Calculated properties

GGA-PBEsol run on perovskite compound SrTiO3, (110) film at -3% biaxial strain, space group Imm2, pseudocubic axes a ≤ b (remark: not checked against measurements; functionals disagree on whether it's polar; the cell is polar, so this may be a frozen ferroelectric's response; omits the quantum motion that keeps real SrTiO3 non-polar) finished: ionic polarization from formal charges = 8.1 μC/cm²
r²SCAN+rVV10 run on perovskite-type SrTiO3 in which hafnium replaces 1 of the titanium atoms in 4 formula units, P4 phase, (001) film, biaxial strain of -2%, a ≤ b in pseudocubic notation (remark: not checked against measurements; for one orientation of the dopants; the cell is polar, so this may be a frozen ferroelectric's response; omits the quantum motion that keeps real SrTiO3 non-polar; includes local shifts around the defects) finished: ionic polarization from formal charges = 11.2 μC/cm²